When the (110) face of W5O12F6 (P1, no. 1) is calculated with r2SCAN+rVV10, the surface energy γ is 0.81 J m-2.
We ran r2SCAN on the (10-11) surface of Cs3K3Ge4O (P63mc) (remark: may be polar) and found that its surface energy γ is 0.29 J m-2.
When the (0001) face of Ta2CdC (R-3m, no. 166) is calculated with PBEsol, the surface energy γ is 0.63 J m-2.
We ran r2SCAN on the (110) face of cubic SrNbO3 and found that its surface energy γ is 1.49 J m-2.
When the (10-10) surface of NaHfS2 (P63/mmc) is calculated with r2SCAN, the surface energy γ is 0.64 J m-2.
When the (114) surface of VRe4B3 (I4/mcm) is calculated with r2SCAN, the surface energy γ is 3.00 J m-2.
When the (20-1) face of Hf3Cu4Sn4 (Cm, no. 8) is calculated with r2SCAN, the surface energy γ is 1.40 J m-2.
When the (001) face of ThRu2Si2 (I4/mmm, no. 139) is calculated with r2SCAN+rVV10, the surface energy γ is 1.91 J m-2.